Calculations on a lone W adatom on the In-alloyed Al(111) surface, with In in 25% of top-layer sites with r2SCAN+rVV10 (remark: the adatom is metastable, as it's lower once it enters or rearranges the surface; functionals disagree on its spin; the added element's arrangement is assumed) yield a minimum adatom–Al distance in the ground-state adsorption geometry of 2.51 Å, a z$_{ad}$ − z$_{top}$(clean) at the lowest-energy site of 0.55 Å and an absolute Hirshfeld spin moment of the adatom at its most stable site of 1.13 μ_B.

With rev-vdW-DF2, we obtain for a Cl adatom on bare RuAl(110) a minimum adatom–Al distance in the ground-state adsorption geometry of 2.47 Å, a z$_{ad}$ − z$_{top}$(clean) at the lowest-energy site of 1.93 Å, an atoms-in-molecules (AIM) charge at the lowest-energy site of -0.60 e and an absolute Hirshfeld spin moment of the adatom at its most stable site of 0.00 μ_B.